Simulation summary

We ran PET-OMat-S (machine-learned potential) on MgFe3O5 (Cmcm) (remark: not the ground state) and found that its bulk modulus is 155 GPa.

When ordered Sn0.6Si0.4 (Imma) is calculated with optB86b-vdW, the density of states within about 0.4 eV of the Fermi energy is 0.124 states/eV per atom.

When Zr2IrPtGaAl (Amm2) is calculated with DFT-r2SCAN, the density of states within about 0.4 eV of the Fermi energy is 0.651 states/eV per atom and the ΔH_mix relative to Zr2Pt2GaAl (P-6m2) and Zr2Ir2GaAl (P-6m2) is 0.934 meV atom⁻¹.

When a (110)-oriented Co3Ni2Al5 surface (P4/mmm) (8.0 Å thick film) is calculated with DFT-PBEsol, the density of states within about 0.2 eV of the Fermi energy is 0.660 states/eV per atom.

We ran r2SCAN+SOC on a F dopant on a N site (next to 3 Mo and 3 V) in TiVMo2N4 (P-6m2) (1-in-16 replacement) and found that its energy of substitution is 0.04 eV.

We ran optB86b-vdW on neutral vanadium on the Y site in scheelite-type YVO4 (24-atom supercell, referenced to the pure elements) (remark: doubtful: it includes the strain energy of another functional's geometry) and found that its energy of formation is 6.06 eV.

When LaBiTe (Pnma) is calculated with DFT-r2SCAN, the average electron effective mass is 0.45 m_e.

When YCu3P2 (C2/m) is calculated with DFT-PBEsol, the minimum interatomic distance is 2.284 Å.

We ran r2SCAN+SOC on neutral Hf on the Sc site in Sc3Hf5N8 (R-3m) (32-atom supercell, referenced to the pure elements) and found that its energy of formation is 0.94 eV.

When a Lu dopant on a La site in La2Au3GaAl4 (C222) (1-in-6 replacement) is calculated with SCAN+rVV10 (remark: doubtful: it includes the strain energy of another functional's geometry), the energy of substitution is 0.93 eV.

When a neutral Ge monovacancy in La3CoGa3Ge2 (P31m) (27-atom supercell, referenced to the pure elements) is calculated with DFT-PBEsol, the energy of formation is 1.60 eV.

We ran SCAN+rVV10 on MgGaAlSe3Te (P1) (remark: doubtful: the cell isn't fully relaxed) and found that its directionally averaged hole effective mass (harmonic mean) is 0.949 m_e.

When a (100)-oriented Pd3Se surface (I-4) (12.6 Å thick film) is calculated with DFT-PBEsol, the mean distance to the closest neighbouring atom is 2.479 Å, the z_max − z_min of the slab's atomic positions is 11.91 Å and the minimum interatomic distance is 2.377 Å.

When W2RuSe4 (P-1) is calculated with PET-OMAD-S (machine-learned potential), the lowest optical phonon frequency at Γ (imaginary shown as negative) is 75.44 1/cm.

When a (001)-oriented MnFeB3 surface (Cmcm) (8.8 Å thick film) is calculated with DFT-r2SCAN, the work function φ is 5.18 eV.

We ran r2SCAN+rVV10 on a sheet of orthorhombic SiP2 (Pnma) (1 layer) and found that its directionally averaged hole effective mass (harmonic mean) is 1.617 m_e.

We ran DFT (LDA) on a (100)-oriented LaIr2Ge2 surface (P4/nmm) (6.4 Å thick film) and found that its work function φ is 4.17 eV.

When a (100)-oriented BaScAu surface (P4/nmm) (14.5 Å thick film) is calculated with DFT-r2SCAN, the work function φ is 2.48 eV.

We ran SevenNet-0 (machine-learned potential) on a neutral Te monovacancy in Ti2Te (I4/mmm) (Ti-rich environment, 27 atoms per supercell) and found that its energy of formation is 1.44 eV.

We ran r2SCAN+SOC on Hf2Cu2GeSiBiSb (I212121) (remark: doubtful: it includes the strain energy of another functional's geometry) and found that its formation enthalpy is -0.21 eV per atom.

When In2GeGa2Te5 (Cm) is calculated with DFT-r2SCAN, the density of states within about 0.4 eV of the Fermi energy is 0.333 states/eV per atom.

We ran MS-B86bl on a (010)-oriented Ca3Pd2Au surface (Cmmm) (7.4 Å thick film) and found that its work function φ is 2.83 eV.

We ran DFT-PBEsol on a (110)-oriented FeRhCoGa surface (F-43m) (6.2 Å thick film) and found that its work function φ is 4.84 eV.

We ran DFT (LDA) on ordered Hf0.5Ti0.5Nb0.5Ta0.5C2 (P-1) (remark: doubtful: it includes the strain energy of another functional's geometry) and found that its ΔH_mix relative to HfNbTi2C4 (C2/m) and HfNbTa2C4 (C2/m) is -16.96 meV atom⁻¹.